DFT results

When a copper-on-iridium substitution (next to 12 Ir) in RuIr$_{3}$ [P-6m2, no. 187] (substituted fraction x = 1/27) is calculated with r2SCAN+SOC, the electronic density of states near the Fermi level (within about 0.4 eV) is 1.003 states/eV per atom.